Computed values

TiRuRhGa (F-43m, no. 216) by r²SCAN => interband ε2 (0.5 eV) 17, interband ε2 (0.75 eV) 14, interband ε2 (1 eV) 23, interband ε2 (1.25 eV) 29, interband ε2 (1.5 eV) 27, interband ε2 (2 eV) 25
IrAuIn3 (P2, no. 3) by r²SCAN => states at the Fermi level per eV per atom of its element (Ir 5d) 0.34, states at the Fermi level per eV per atom of its element (Au 5d) 0.060, states at the Fermi level per eV per atom of its element (In 5s) 0.064, states at the Fermi level per eV per atom of its element (In 5p) 0.29
Ba6AsPo2I3 (C2/m, no. 12) by r2SCAN+rVV10 => mean Bader charge (Ba) 1.28 e, mean Bader charge (As) -1.98 e, mean Bader charge (Po) -1.45 e, mean Bader charge (I) -0.93 e
ScZr3In4 (P4/mmm, no. 123) by r²SCAN => nearest neighbours (Zr–In) 3.13 Å, nearest neighbours (Sc–In) 3.14 Å
Li2CuBr2Cl (Cmc21, no. 36) by r²SCAN => energy above hull 40 meV/atom, cohesive energy 3.19 eV/atom, density 3.32 g/cm³
Gd2MoO6 (I41/acd, no. 142) by r²SCAN => mean electron mass 3.70 m_e
GeMoTe6 (C2/m, no. 12) by r2SCAN+rVV10 => states at the Fermi level per eV per atom of its element (Ge 4s) 0.12, states at the Fermi level per eV per atom of its element (Ge 4p) 0.11, states at the Fermi level per eV per atom of its element (Mo 4d) 0.50, states at the Fermi level per eV per atom of its element (Te 5s) 0.014, states at the Fermi level per eV per atom of its element (Te 5p) 0.37
MnIr4 (I4/m, no. 87) by r²SCAN => nearest neighbours (Mn–Ir) 2.69 Å
KBeTiTe3 (P21/m, no. 11) by r2SCAN+rVV10 => states at the Fermi level per eV per atom of its element (Ti 3d) 0.56, states at the Fermi level per eV per atom of its element (Te 5s) 0.001, states at the Fermi level per eV per atom of its element (Te 5p) 0.037
C14H10BrMnN2O3S (P-1, no. 2) by r2SCAN+rVV10 => electrons per atom (filled shells, C 2p) 2.6, band centre from the valence band top (filled shells, C 2p) -5.46 eV, electrons per atom (filled shells, O 2p) 4.4, band centre from the valence band top (filled shells, O 2p) -6.18 eV, electrons per atom (filled shells, S 3p) 3.8, band centre from the valence band top (filled shells, S 3p) -2.93 eV
K3NaZr2O6 (C2/m, no. 12) by r²SCAN => electron mass (at 3° from the normal to the bc plane) 1.1 m_e, electron mass (along b) 1.1 m_e, electron mass (at 3° from c) 1.3 m_e
C14 ScOs2 by r²SCAN => volume 16.5 Å³/atom
C5H8N2S (Cmcm) by r2SCAN+rVV10 shifted to the HSE06 gap => refractive index at long wavelengths 1.78, electronic permittivity 3.17, refractive index at 589 nm 1.83, birefringence at long wavelengths 0.347, birefringence at 589 nm 0.398, Abbe number 24
Ba2Pd7ZnP3 (I-4m2) by r²SCAN => interband ε2 (0.5 eV) 46, interband ε2 (0.75 eV) 45, interband ε2 (1 eV) 30, interband ε2 (1.25 eV) 18, interband ε2 (1.5 eV) 14, interband ε2 (2 eV) 15
C14H8Cl4K2O5 (C2/c, no. 15) by r2SCAN+rVV10 => energy of formation -0.54 eV/atom
Mg6Pt5Ag (P2/m, no. 10) by r²SCAN => volume 15.8 Å³/atom
Zr5Sn3Si (P63/mcm) by r²SCAN => energy of formation -0.77 eV/atom
MnPaReO6 (P-31c, no. 163) by r2SCAN+U => energy above hull 159 meV/atom, density 8.19 g/cm³, formation energy with spin-orbit coupling -2.565 eV/atom
CaNb4O8 (Cm, no. 8) by r²SCAN => elastic constant (C46) -14.6 GPa
Pt2AsO6 (P42/mnm, no. 136) by r²SCAN => electrons per atom (filled shells, O 2p) 4.7, band centre from the Fermi level (filled shells, O 2p) -5.39 eV
Mn3Fe5 (Cmmm) by r²SCAN => mean Bader basin volume (Mn) 12.1 Å³, mean Bader basin volume (Fe) 12.5 Å³
MgPd9Al2 (P4/mmm, no. 123) by r²SCAN => electrons per atom (filled shells, Pd 4d) 9.4, band centre from the Fermi level (filled shells, Pd 4d) -2.74 eV, electrons per atom (filled shells, Al 3p) 1.9, band centre from the Fermi level (filled shells, Al 3p) -3.90 eV
Cs3TlCd2Br8 (P-3m1, no. 164) by r2SCAN+rVV10 => band centre from the valence band top (filled shells, Cd 4d) -7.49 eV, electrons per atom (filled shells, Br 4p) 5.6, band centre from the valence band top (filled shells, Br 4p) -1.56 eV
Cd3ZnSe4 (P-43m, no. 215) by r2SCAN+rVV10 => shear modulus 17.2 GPa, Young's modulus 46.8 GPa, Poisson ratio 0.36, density 5.57 g/cm³, hydrostatic bulk modulus 57.1 GPa, universal anisotropy index 1.1